BaSrHfPbO₆ in F-43m, No. 216; LAK; volume: 15 Å^3/atom
Hg₂Cd₂S₃Se in P3m1, No. 156, biaxial ε∥ = -1.5%, (11-20) plane; SevenNet-0 (machine-learned potential); volume: 27 Å^3/atom